## ordered Hf0.5Zr0.5O2 (Pc), Mg_Hf–Ta_Hf center, polar orthorhombic phase, Hf and Zr in alternate (001) planes, charge 0, spin 1/2, about C1 symmetry, nucleus: Ta with 7 O at 1.87 to 2.26 Å, part of the defect, 3.76 Å from the atom with the most spin
r²SCAN on HSE06 geometries results
remark: transition-metal guests' couplings missed their lab check; the isotropic part lacks core polarization; in a test radical the isotropic part was over 25% off the all-electron value
axial ¹⁸¹Ta hyperfine coupling b (A∥ = a + 2b): -0.29 MHz

## m-zirconium oxide, Ta_Zr–H_i center, charge -1, spin 1/2, about C1 symmetry, nucleus: Ta with 1 H at 1.81 Å and 7 O at 2.07 to 2.32 Å, part of the defect and with the most spin
PBEsol on HSE06 geometries results
remark: transition-metal guests' couplings missed their lab check; the orbital term is left out, and may be large; the isotropic part lacks core polarization
axial ¹⁸¹Ta hyperfine coupling b (A∥ = a + 2b): -51.2 MHz